DFT results

compound  space group  system  method  remark  result
La12PdAuIn4  P-62m  -2.25% (0001) biaxial strain, out-of-plane dimension fixed  PBEsol  -  D(E) averaged from about 0.4 eV below to about 0.4 eV above E_F 1.126 states/eV per atom; energy relative to the unstrained structure 10.87 meV per atom; mean biaxial stress (tension positive) -2.776 GPa
AuSbAs  P213  at 4 GPa  PBEsol+SOC  -  D(E) averaged from about 0.4 eV below to about 0.4 eV above E_F 0.385 states/eV per atom
ordered Mg0.5Cd0.5Y3Al2  P4/mmm  -  r2SCAN  -  D(E) averaged from about 0.4 eV below to about 0.4 eV above E_F 0.512 states/eV per atom; isotropic shear modulus μ (Hill approximation) 33.53 GPa; Hill-averaged Young's modulus 84.88 GPa; stiffness matrix element C11 79.07 GPa; stiffness matrix element C12 48.81 GPa; stiffness matrix element C13 53.17 GPa
Li14MnCuO9  P3  +1% biaxial strain in the (0001) plane  r2SCAN  doubtful: the run may have ended in a false, metastable or unconverged electronic or spin state  D(E) averaged from about 0.4 eV below to about 0.4 eV above E_F 0.289 states/eV per atom; spin polarisation in the vicinity of the Fermi level -8.16 %; largest local spin magnetic moment μ_spin 3.592 Bohr magnetons; energy relative to the unstrained structure 0.894 meV per atom
La3MnSb5  P63/mcm  -  WC  -  D(E) averaged from about 0.4 eV below to about 0.4 eV above E_F 0.496 states/eV per atom; spin polarisation in the vicinity of the Fermi level 19.86 %; largest local spin magnetic moment μ_spin 3.449 Bohr magnetons
Sc4CSeS2  P-1  +2.4% (001) biaxial strain, out-of-plane dimension fixed  r2SCAN  -  D(E) averaged from about 0.4 eV below to about 0.4 eV above E_F 0.346 states/eV per atom; energy relative to the unstrained structure 15.48 meV per atom; mean biaxial stress (tension positive) 5.682 GPa
Ta3In2S6  R32  -  sX-LDA  -  D(E) averaged from about 0.4 eV below to about 0.4 eV above E_F 0.236 states/eV per atom
FePt5  Cmmm  AFM stacking of FM (110) layers  r2SCAN  -  D(E) averaged from about 0.4 eV below to about 0.4 eV above E_F 0.857 states/eV per atom; largest local spin magnetic moment μ_spin 3.518 Bohr magnetons
ordered In2.5Al0.5As0.5P3.5  R3m  biaxially strained by -3% in the (0001) plane  r2SCAN  -  D(E) averaged from about 0.4 eV below to about 0.4 eV above E_F 0.175 states/eV per atom; energy relative to the unstrained structure 22.73 meV per atom; mean biaxial stress (tension positive) -5.106 GPa
Pb3FeNb2O9  P-3m1  using the Ba3FeNb2O9 cell parameters  PBEsol  -  D(E) averaged from about 0.4 eV below to about 0.4 eV above E_F 0.209 states/eV per atom; spin polarisation in the vicinity of the Fermi level -89.54 %; largest local spin magnetic moment μ_spin 3.616 Bohr magnetons
URuGa5  P4/mmm  -  PBEsol  -  D(E) averaged from about 0.4 eV below to about 0.4 eV above E_F 0.838 states/eV per atom; largest local spin magnetic moment μ_spin 1.629 Bohr magnetons
TiNb3Co7Pt  R3m  -  BEEF-vdW  -  D(E) averaged from about 0.4 eV below to about 0.4 eV above E_F 1.389 states/eV per atom